Simulation summary

PBEsol gives Mn diffusion along the Σ7 (21-30)[0001] symmetric tilt grain boundary in hcp Ru (remark: the same calculation in r2SCAN missed its lab check) an activation energy for migration of the Mn–vacancy pair on Ru sites along [0001] of 1.55 eV, an activation energy for migration of the Mn–vacancy pair on Ru sites along [4-510] of 2.52 eV and a barrier to manganese migration by an interstitial or interstitialcy mechanism along [0001] of 1.67 eV.